Computed values

## KLi2Sb in R-3m, rhombohedral
DFT-r2SCAN results
volume per atom: 27.9 Å³ per atom

## Mg2CdZnO4 in I-42m, tetragonal
DFT-HSE06 results
calculated minimum vertical band gap: 2.998 eV
directionally averaged hole effective mass (harmonic mean): 0.908 m0
Voigt–Reuss–Hill shear modulus: 40.66 GPa
Hill Young's modulus E_H: 110.0 GPa
elastic tensor component C11: 154.2 GPa
elastic tensor component C12: 111.7 GPa

## YZnGa2 in P4/mmm, tetragonal
DFT-r2SCAN results
formation energy: -0.49 eV atom⁻¹

## HfZr3W4N4 in I4mm, tetragonal
DFT-HSE06 results
compression modulus: 284 GPa

## BaSr2NiO4 in C2/c, monoclinic, P = 7.5 GPa
revM11 results
maximum local spin moment: 1.516 μB

## KAgF2 in P6_3/mmc, hexagonal, +3% biaxial (11-20) strain at constant perpendicular cell length
DFT-HSE06 results
calculated minimum vertical band gap: 4.041 eV

## Sc2ZrTe4 in Cmmm, orthorhombic
DFT-r2SCAN results
remark: without LO-TO splitting
highest-frequency Γ mode without LO–TO splitting: 226 cm-1

## ZrAgZnIn in Cmm2, orthorhombic
DFT-r2SCAN results
density of states within about 0.4 eV of the Fermi energy: 0.440 states/eV per atom
max. Γ phonon freq. (computed cell): 202.2 cm-1